When the reaction Cl* + H* → HCl(g) (recombinative desorption; both atoms leave one Si atom) with both atoms from the first of two neighbouring top atoms that aren't dimerised (SiH-Cl and SiH-H) on otherwise H-covered Si(001)-2×1, strained by −1.5% in its plane (2.29 nm² cell) is calculated with RPBE//r2SCAN+rVV10 (remark: r2SCAN+rVV10 missed its lab check on barriers), the activation barrier is 2.27 eV and the reverse barrier (from the adsorbed products) is 0.52 eV.